Calculated properties

Sn2Zr (No. 70), (010) slab, 12.1 Å thick
functional: r2SCAN meta-GGA
work function φ: 4.47 eV

Ag2Li3 (No. 123), (110) slab, 8.9 Å thick
functional: PBE+D4
work function φ: 3.40 eV

body-centered cubic potassium, (001) slab, 15.6 Å thick
functional: WC
work function φ: 2.19 eV
experiment: K (bcc, Im-3m): work function 2.15 eV (thermionic)

AlB2-type VB2 (P6/mmm), (11-20) surface, 4.5 Å film
functional: DFT-LDA
work function φ: 5.80 eV
experiment: VB2 (P6/mmm): work function 3.95 eV (Richardson work function, thermionic emission)

PbSiGe2 (No. 160), (11-20) slab, 10.4 Å thick
functional: DFT (PBEsol)
work function φ: 4.60 eV

In2Pd, (010) slab, t_film ≈ 7 Å, surface ∥ parent {100}_tet
functional: WC
work function φ: 4.24 eV

Fe2CoAl (P4/mmm), (110) surface, 3.9 Å film
functional: DFT (PBEsol)
work function φ: 4.64 eV

PtRu (No. 187), (11-20) slab, 8.2 Å thick
functional: DFT (PBEsol)
work function φ: 5.08 eV

L12 MnZn3 (Pm-3m), (111) surface, 4.4 Å film
functional: DFT (PBE)
remark: not the ground state
work function φ: 4.29 eV

B2 iron rhodium (No. 221), (110) slab, 12.6 Å thick
functional: RPBE
work function φ: 4.43 eV

PtTiSi (No. 62), (010) slab, 5.7 Å thick
functional: DFT (PBEsol)
work function φ: 4.68 eV

ordered W0.5Mo0.5 (No. 65), (100) slab, 7.9 Å thick
functional: DFT (PBE)
work function φ: 4.07 eV